1. α-cristobalite SiO2(101) with 4.9 Q³ silanols/nm², C atom (in C4H12N2Si; bonded to 2 H and N) of the adsorbed product of the step O-SiH(NMe2)2* + H → O-SiH(NMe2)(NMeCH2)* + H2 (earlier: SiH(NMe2)3 binds at O-H and loses NMe2 as HNMe2), coverage 0.61 per nm²: r2SCAN ΔSCF on r2SCAN+rVV10 geometries (remark: its lab check passed, but had no case like this; the product may have lower forms; about the mean of a spin-split line) core-level C 1s binding energy (from the vacuum level of the adsorbate-free surface, calibrated to one measured line) 290.50 eV
2. H_fcc/Ru(0001) at θ_H = 1, C atom (bonded to 2 C, and to 2 Ru of the surface) of intact adsorbed 3-hexyne, coverage 0.99 per nm²: PBEsol ΔSCF on r2SCAN+rVV10 geometries (remark: its lab check passed, but had no case like this; at best metastable, as a reacted form is lower; a bond of the surface opens) core-level C 1s binding energy (from the Fermi level, calibrated to one measured line) 283.98 eV
3. Mo(110)-(2×1)-O (θ = 1/2, 3-fold hollow sites), C atom (in CH3O; bonded to 3 H and O) of the adsorbed product of the step MeOH → OMe* + H* (MeOH dissociates at a bond to H), coverage 0.89 per nm²: PBEsol ΔSCF on r2SCAN+rVV10 geometries (remark: the product may have lower forms) core-level C 1s binding energy (from the Fermi level, calibrated to one measured line) 285.90 eV
4. hydroxylated α-Al2O3(0001) (15.3 bridging OH/nm²), C atom (in C6H15O3Si; bonded to 3 H and C; one of 3 alike) of the adsorbed product of the step O-H* + Si(OEt)4 → O-Si(OEt)3* + EtOH, coverage 0.73 per nm²: PBEsol ΔSCF on r2SCAN+rVV10 geometries (remark: its lab check passed, but had no case like this; the product may have lower forms) core-level C 1s binding energy (from the vacuum level of the adsorbate-free surface, calibrated to one measured line) 289.86 eV